Calculated properties

| compound | symmetry | case | functional | remark | result |
|---|---|---|---|---|---|
| a-InGaZnO<sub>4</sub>:H_i | - | 168-atom model no. 2 | HISS + transition-state theory with r2SCAN prefactors | a learned potential made the glass; the activation energy is too high, to judge by measurements | E<sub>a</sub>(D) of the defect (q = +1, 100–400 °C) 1.15 eV; log10 of the pre-exponential factor of the diffusion coefficient in cm²/s, q = +1, from 100 to 400 °C -1.6 |
| rutile-structured TiO<sub>2</sub> | - | (001) thin film strained to match RuO<sub>2</sub> in plane, space group P42/mnm, a ≤ b in the ideal rutile setting | r2SCAN+rVV10 | not checked against measurements | cell parameter a 4.466 angstrom; lattice parameter b 4.466 angstrom; unit-cell edge length c 3.006 angstrom; unit-cell volume per formula unit (V/Z) 29.97 Å³ |
| the aqueous cleavage of the Si-N bond of Si(NH2)3-N(SiH3)2 (a cluster model of silicon nitride) by F⁻ with NH4⁺ | - | 3 further explicit waters, etchant at 1 mol/L, its parts already together, associative path | r2SCAN-D4/SMD//B3LYP-D4 | this method missed its lab check; probably overstates the barrier, as another protonated group would leave first; ωB97M-V's Si-N barriers are far below those from measured etch rates | activation free energy at 25 °C (largest rise from the reactants or any earlier minimum) 61.8 kJ/mol; base-10 logarithm of the per-bond Eyring rate in s⁻¹ at 25 °C and a pre-associated etchant concentration of 1 mol L⁻¹ 2.0 |
| the gas-phase dissociative electron attachment e⁻ + PH2(OiPr) → PH2⁻ + OiPr | - | - | B2GP-PLYP-D3(BJ)//ωB97X-D3(BJ) | not checked against measurements | thermodynamic energy threshold E<sub>thr</sub> at 0 K 2.28 eV |
| F-for-O substitution in amorphous In-Ga oxide with 1 In to every 2 Ga | - | 3-fold O site, pre-defect distances 1.94/1.97 Å to Ga and 2.19 Å to In | HISS | a learned potential made the glass; not checked against measurements; one site in one model | energy of reaction of ½F<sub>2</sub> with the oxygen vacancy of charge 0 to give a filled site of charge +1 (Fermi level at the bottom of the conduction band, negative if energetically favourable) -4.96 eV; energy of reaction of ½F<sub>2</sub> with the oxygen vacancy of charge +2 to give a filled site of charge +1 (Fermi level at the bottom of the conduction band, negative if energetically favourable) -5.10 eV |
| a parallel bilayer of WS2 midway between AbA BcB and AbA CaC stacking | - | at +2% biaxial strain, sites lettered from the bottom, anions in capitals | HSE06-D3(BJ) on r2SCAN+rVV10 geometries | not checked against measurements; sensitive to the layer spacing, which this method didn't relax | energy relative to AbA BcB stacking 26.62 meV per unit cell |
| H* on Ru(0001) with 10.1 pre-adsorbed O* per nm² | - | 1.59 nm² of surface per periodic cell | rev-vdW-DF2 | - | q<sub>ads</sub> (Bader) -0.18 e; change in work function due to adsorption -0.06 eV; highest adsorbate normal-mode frequency (harmonic approximation) 1231 1/cm |
| heavily B-doped Si<sub>3</sub>Ge (P-4m2) with 2.08% substitution on the Si sublattice (7.5×10²⁰ cm⁻³) | - | ordered alloy, periodic array of neutral dopants, site beside 4 Si, at the undoped r2SCAN lattice, site symmetry -42m, no spin-orbit coupling | LAK on r2SCAN geometries | the same calculation in HSE06 missed its lab check; another form is close in energy, and other methods may prefer it | conductivity effective mass along c for the undoped host with rigid bands at the same hole concentration 0.359 m_0; optical effective mass perpendicular to the c axis of the undoped host in the rigid-band approximation at the same hole concentration 0.358 m_0 |
| gaseous Ta(NtBu)(NEt2)2 | - | name: (tert-butylimido)bis(diethylamido)tantalum | ωB97M-V//ωB97X-D3(BJ) | not checked against measurements | IE_v 6.20 eV; adiabatic ionization energy (rearranged cation) 5.65 eV; E(neutral) − E(anion) with both at the neutral equilibrium geometry 0.36 eV; adiabatic electron affinity (AEA) 0.50 eV; negative-ion vertical detachment energy 0.55 eV |
| monoclinic HfO2(010) between Pt(111) electrodes | - | O atom (bonded to 4 Hf at 2.07 to 2.33 Å; 4.1 Å into the monoclinic HfO2(010) from the electrode's outer plane) in a stack | DFT (r2SCAN) | one small model of the interface | net atomic charge of O from Bader analysis of the ground state -1.39 e; number of screening electrons drawn onto the core-hole atom in states within roughly 1 eV of the Fermi energy 0.00 |
| SiH(SiH<sub>3</sub>)<sub>2</sub>-H + F⁻ (aqueous Si-H cleavage, Si cluster model) | - | with 4 extra explicit water molecules and 1 M etchant, via an associative route | ωB97M-V/SMD//B3LYP-D4 | this method missed its lab check | activation free energy at 25 °C (largest rise from the reactants or any earlier minimum) 112.0 kJ/mol; base-10 logarithm of the per-bond Eyring rate in s⁻¹ at 25 °C and an etchant concentration of 1 mol L⁻¹ -6.8; log10 of the bimolecular Eyring rate constant per bond (L mol⁻¹ s⁻¹, 25 °C, dilute limit) -6.8 |
| clean (110)-oriented RuAl surface | - | C atom (bonded to H and 2 C, and to Ru of the surface) of intact adsorbed acetylacetone (enol), θ = 1.00 nm⁻² | PBEsol ΔSCF on r2SCAN+rVV10 geometries | not checked against measurements | core-level C 1s binding-energy shift (relative to C bonded to H and 2 C in gaseous Hacac, after adding the adsorbate-free surface's work function) -1.04 eV |
| H-covered Ge(110) surface, apart from the reacting sites | - | reaction SiH3CH3(g) → SiH3* + CH3* (dissociative adsorption) at two bonded surface atoms (bare Ge and bare Ge), cell cross-section 1.36 nm² parallel to the surface | transition-state theory on HSE06-D3(BJ)//r2SCAN+rVV10 | r2SCAN+rVV10 missed its lab check on barriers | base-10 logarithm of the per-site rate (s⁻¹, per free site) of barrier crossing from the gas at 1 Torr and 300 °C -8.8; base-10 logarithm of the per-site rate (s⁻¹, per free site) of barrier crossing from the gas at 1 Torr and 400 °C -7.3; base-10 logarithm of the per-site rate (s⁻¹, per free site) of barrier crossing from the gas at 1 Torr and 500 °C -6.1; log k (base 10, s⁻¹) referenced to the adsorbed state, T = 300 °C -2.9; log k (base 10, s⁻¹) referenced to the adsorbed state, T = 400 °C -0.7; log k (base 10, s⁻¹) referenced to the adsorbed state, T = 500 °C 0.9 |
| the gas-phase dissociative electron attachment e⁻ + PH(SiH3) → PH + SiH3⁻ | - | - | CCSD(T)//ωB97X-D3(BJ) | not checked against measurements | thermodynamic energy threshold E<sub>thr</sub> at 0 K 1.39 eV |
| reaction 14/3 RhAl(s) + [RhCl(PF3)2]2(g) → 2/3 AlCl3(s) + 4 AlF3(s) + 28/9 Rh2P(s) + 4/9 RhP2(s) | - | - | r2SCAN+rVV10//rev-vdW-DF2 | this method missed its lab check, putting depositions too far uphill | electronic reaction energy ΔE<sub>r</sub> -21.54 eV; Gibbs free energy change at 200 °C for gaseous reactants and products each at 1 bar -19.72 eV; Gibbs free energy change at 300 °C for gaseous reactants and products each at 1 bar -19.34 eV; Gibbs free energy change at 400 °C for gaseous reactants and products each at 1 bar -18.96 eV |
| hydroxylated monoclinic ZrO2(-111), with 4.5 bridging OH per nm² | - | tricarbonyl(trimethylenemethane)ruthenium adsorbed on a full inhibitor layer of butanal (bound by butanal + H* → C4H9O*; 3.0 per nm²), 1.33 nm² cell | HSE06-D3(BJ)//r2SCAN+rVV10 | not checked against measurements | non-dissociative adsorption energy (negative if bound) -0.62 eV |
| one Rh atom on free-standing pristine monolayer 1H-MoS2, at 4% biaxial tension | - | at the transition state for passing through | r2SCAN+rVV10 | - | structural deformation energy of the sheet 5.34 eV |
| single Ru atom adsorbed on a pseudomorphic Ni bilayer on Cu(100) | - | - | RPBE | the same calculation in r2SCAN+rVV10 missed its lab check on metal adatoms; the added element's arrangement is assumed | adatom adsorption energy E<sub>ads</sub> (gas-phase atom as zero, negative if bound) -4.577 eV |
| otherwise hydrogen-terminated Si(001) 2x1 surface with rebonded SB-type steps | - | reaction GeCl4(g) → GeCl3* + Cl* (dissociative adsorption) at two neighbouring rebonded atoms at a step's foot (bare Si and bare Si), cell cross-section 4.73 nm² parallel to the surface | transition-state theory on RPBE//r2SCAN+rVV10 | r2SCAN+rVV10 missed its lab check on barriers; a lower path may exist | base-10 logarithm of the per-site rate (s⁻¹, per free site) of barrier crossing from the gas at 1 Torr and 400 °C -2.7; base-10 logarithm of the per-site rate (s⁻¹, per free site) of barrier crossing from the gas at 1 Torr and 600 °C -1.6; base-10 logarithm of the per-site rate (s⁻¹, per free site) of barrier crossing from the gas at 1 Torr and 800 °C -0.9; base-10 logarithm of the per-site rate (s⁻¹, per free site) of barrier crossing from the gas at 1 Torr and 1000 °C -0.4 |
| gas-phase DEA reaction RuOBr + e⁻ → RuO⁻ + Br | - | - | r2SCAN-D4//ωB97X-D3(BJ) | not checked against measurements; a ground state's spin is unsure | thermodynamic energy threshold E<sub>thr</sub> at 0 K 1.95 eV |
| aqueous-phase conversion of [CeCl₂(H₂O)₇]⁺ to [CeCl₂(OH)(H₂O)₅] with release of H₂O and H⁺ | - | - | r2SCAN-D4/SMD//B3LYP-D4 with no outer waters and a literature proton hydration energy | the same calculation in ωB97M-V/SMD missed its lab check; the method's mean absolute error on like measurements is 4.0 log units; Ce's f orbital was held fixed, which can move it by several kJ/mol | acidity constant pK_a at 25 °C 8.6 |
| β-phase Ga<sub>2</sub>O<sub>3</sub> (C2/m) at a doping level of 1.6×10²¹ cm⁻³ (S substituting for 2.78% of the O atoms) | - | periodic array of neutral dopants, site beside 3 Ga (1 of them tetrahedral), at the undoped r2SCAN lattice, no spin-orbit coupling | TASK on r2SCAN geometries | not checked against measurements; the valence band edge is ill-defined | ΔE on doping of the lowest split VBM level -0.154 eV; Bloch spectral weight of the lowest level of the split VBM 54 %; doping shift ΔE<sub>v</sub> of the second-lowest-energy component of the split VB edge 0.179 eV; spectral weight of the second-lowest sublevel of the split valence band edge 8 %; shift on doping of the third-lowest level into which the valence band edge splits 0.517 eV; spectral weight of the third-lowest level into which the valence band edge splits 25 % |
| alpha-quartz silica | P3<sub>2</sub>21, trigonal | C substituting for O (CO), charge -2, atom: C with 3 Si at 1.75 to 1.78 Å, part of the defect | PBEsol ΔSCF on r2SCAN geometries | such values missed their lab check | C 1s XPS chemical shift vs. C on the Si site (q = 0) -11.79 eV |
| reaction Ir(chd)* + O* → Ir* + cyclo[CH(O)CHCH2CH2CHCH]* on Ir(211) | - | chd: 1,3-cyclohexadiene | RPBE//rev-vdW-DF2 | this method puts whole depositions too far uphill | reaction energy at infinite separation of the adsorbed species 1.42 eV |
| alpha-alumina | - | vacant O site (VO), spin state with total moment 0 μB for defect charge 0 and 1 μB for defect charge -1 | hybrid DFT (HSE06) | one charge is never the lowest (negative U); such energies were too low in their lab check | vertical electron photoionization energy of the defect in charge state -1 2.08 eV; E<sub>em</sub> for hole capture at q = -1 (vertical, if radiative) 6.03 eV |
| a-InGaZnO (In:Ga:Zn = 4:2:3) | - | O atom (bonded to 1 In and 3 Zn at 1.95 to 2.19 Å), sample 6, generated by quenching, no defect introduced | DFT (r2SCAN) | such values missed their lab check; a learned potential made the glass | ¹⁷O C_Q -1.16 MHz; quadrupolar asymmetry parameter η<sub>Q</sub> 0.77 |
| monoclinic ordered Hf<sub>0.5</sub>Zr<sub>0.5</sub>O<sub>2</sub> | Pc, monoclinic | vacant O site complexed with Si substituting for Hf (VO–SiHf), ordered phase of the alloy, minimum-energy defect configuration at each q | DFT (r2SCAN) | not checked against measurements | relaxation volume in charge state +2 with the Fermi level at the valence band maximum -3.0 Å³; charge-state +2 relaxation volume, Fermi level pinned to the conduction band edge 1.2 Å³; dΔE_f/dε for (001) in-plane biaxial strain (positive in tension), q = +2, ε<sub>F</sub> = 0 at the VBM 47 meV/%; rate of change of formation energy with axial tensile strain, stress applied along [100] only, charge +2, electron chemical potential at the valence band maximum -35 meV/% |
| reaction cyclo[C(CCH)CCHCHCHCH]* → cyclo[C(C)CCHCHCHCH]* + CH* on Mo(110) precovered with 10.7 O per nm² | - | 1.12 nm² of surface per periodic cell | optB88-vdW//rev-vdW-DF2 | the same calculation in rev-vdW-DF2 missed its lab check on clean surfaces' barriers; the layer has a lower arrangement that the search missed; the barrier may be too high, as the path starts above the reactants' lowest state; the layer rearranges into a higher form than its reference, and a lower one may exist | reverse activation barrier from the separately adsorbed products 1.48 eV; coverage-induced shift of the transition-state energy from its clean-surface value, both relative to the gas phase 1.95 eV |
| C at the Mo/TiN coincidence phase boundary, (110) plane of Mo against the N-terminated (111) plane of TiN | - | one solute atom per 0.98 nm², with TiN strained 0.2% and -2.7% to fit a 14:13 surface-cell match at 0.8° rotation | RPBE | the same calculation in r2SCAN missed its lab check; an idealized interface, with no sites tried inside the TiN; the fracture surfaces are metastable | Rice-Wang change in work of separation per solute atom, solute on the TiN fracture surface (negative if embrittling) 0.35 eV |
| amorphous phosphosilicate with a 1:8 phosphorus-to-silicon atom ratio (represented by Si<sub>32</sub>P<sub>4</sub>O<sub>74</sub>) | - | one N2 molecule, lowest-energy solute site in one amorphous cell, centred 2.99 Å from the nearest atom of the solute-free host, minimum solute–host separation r(N–O) = 2.92 Å | rev-vdW-DF2 on r2SCAN+rVV10 geometries | not checked against measurements; the glass is a bond-switching model | energy of solution from the gas phase (negative if energetically favourable) -0.18 eV |
| Y,Nb-codoped polar orthorhombic ZrO<sub>2</sub> (Pca2₁) with 3.12% Y and 3.12% Nb on the cation sites | - | fully relaxed Zr<sub>30</sub>YNbO<sub>64</sub> supercell, one special quasi-random structure | r2SCAN+rVV10 | - | theoretical density 6.021 g/cc; effective polar phonon wavenumber 303 1/cm |
| gaseous MoCp2Cl | - | name: chlorobis(cyclopentadienyl)molybdenum | r2SCAN-D4//ωB97X-D3(BJ) | not checked against measurements | IE_v 6.23 eV; E(neutral) − E(anion) with both at the neutral equilibrium geometry 0.62 eV; adiabatic electron affinity (AEA) 1.04 eV; negative-ion vertical detachment energy 1.30 eV |